First-principles data

Calculations on In6PAs4Sb (space group Pm) (+2% biaxial strain in the (001) plane, other dimensions held) with PET-OMAD-S+D3(BJ) (machine-learned potential) yield a strain energy of 8.980 meV/atom and an average in-plane stress (σxx + σyy)/2 (tensile > 0) of 2.469 GPa.
Calculations on HfO8Ti2V (space group Cm, #8) (+1.5% biaxial strain in the (001) plane) with SevenNet-0+D3(BJ) (machine-learned potential) yield a strain energy of 4.715 meV/atom and an average in-plane stress (σxx + σyy)/2 (tensile > 0) of 3.923 GPa.
Calculations on IrMn3 (space group P6_3/mmc, #194) (+3% uniaxial strain along [1-100]) with SevenNet-0 (machine-learned potential) yield a strain energy of 1.294 meV/atom and a uniaxial stress (tension positive) of 2.704 GPa.
Calculations on Ba2LaNbO6 (space group C2/m) (+3% uniaxial strain along [001]) with DFT (PBE) yield a strain energy of 6.639 meV/atom and a uniaxial stress (tension positive) of 4.409 GPa.
With DFT (PBEsol), we obtain for BiLi4Nb2O12Ta (space group R3, #146) (-3% uniaxial strain along [0001]) a strain energy of 6.056 meV/atom and a uniaxial stress (tension positive) of -5.922 GPa.
With DFT (PBEsol), we obtain for GeSi5 (space group C2/m) (-1.5% uniaxial strain along [001], other dimensions held) a strain energy of 3.028 meV/atom and a uniaxial stress (tension positive) of -3.160 GPa.
Calculations on NaBaBi (space group P-62m) (+1.5% biaxial strain in the (0001) plane) with SevenNet-0 (machine-learned potential) yield a strain energy of 1.845 meV/atom and an average in-plane stress (σxx + σyy)/2 (tensile > 0) of 0.493 GPa.
With DFT-LDA, we obtain for Mg5O6Zn (space group Cmmm, #65) (-1% biaxial strain in the (001) plane) a strain energy of 2.032 meV/atom and an average in-plane stress (σxx + σyy)/2 (tensile > 0) of -3.587 GPa.